DFT results

Formula  Space group  System  Method  Mean distance to the closest neighbouring atom [Å]  Average nearest-neighbor distance at the 18-coordinate Ag site [Å]
LiAgC12  P6/mmm  on the lattice of LiZnC12  DFT (PBE)  1.700  4.249